Crystal	Space group	Method	Result
InScZn2K2Cl12	C2	HSE06	volumetric mass density 2.583 g/cm³; nearest-neighbor distance averaged over all atoms 2.559 Å; a-axis lattice constant 15.43 Å; unit cell dimension b 11.24 Å; c lattice constant 6.488 Å; conventional unit-cell parameter β 114.9 °
ordered FeIrMnAl0.75Ga0.25	P-43m	PBEsol	volumetric mass density 11.02 g/cm³; nearest-neighbor distance averaged over all atoms 2.547 Å; a-axis lattice constant 5.900 Å; average bond length from Ga to its 8 closest atoms 2.557 Å; average bond length from Al to its 8 closest atoms 2.554 Å